{"compound": "hydroxylated rutile-phase SnO2(110) with 4.7 on-top OH and 4.7 bridging OH per square nanometre", "system": "surface O atom (bonded to 2 Sn, and to Zn of the adsorbate; 0.7 Å below the adsorbate-free surface's top heavy atom) beside the adsorbed product of the step O-H* + ZnEt2 → O-ZnEt* + C2H6, adsorbate coverage of 0.78 per nm²", "method": "r2SCAN+rVV10", "remark": "the product may have lower forms", "oxygen–tin bond length [Å]": 2.04, "surface–adsorbate O–Zn bond length [Å]": 1.97}